Calculated properties

Within PBE+D3(BJ), As substituting for Se in W2S3Se (Pmn21) (1 in 4) is found to have a length of lattice vector a of 3.186 Å, a lattice parameter b of 12.21 Å, a unit cell dimension c of 5.521 Å, an average of the 3 shortest interatomic distances from the doping site of 2.544 Å and a relative change in mean atomic volume of -0.879 %.
Within DFT (PBE), TiHfSi$_{4}$ (F222) is found to have a length of lattice vector a of 4.940 Å, a lattice parameter b of 8.472 Å, a unit cell dimension c of 8.750 Å, a calculated density of 6.142 g/cm³, a mean nearest-neighbor separation of 2.594 Å and a minimum distance between any two atoms of 2.577 Å.
The In$_{\mathrm{Al}}$ defect in Al$_{4}$CuPt (I422) (with 25% indium) was studied in DFT (PBE), where its length of lattice vector a equals 6.295 Å, its unit cell dimension c equals 5.133 Å, its average of the 15 shortest interatomic distances from the doping site equals 3.086 Å and its relative change in mean atomic volume equals 7.460 %.
P substituting for As in PdAs2 (Pa-3) (1 in 16) was studied in DFT (r2SCAN), where its length of lattice vector a equals 6.010 Å, its average of the 4 shortest interatomic distances from the doping site equals 2.423 Å and its relative change in mean atomic volume equals -0.879 %.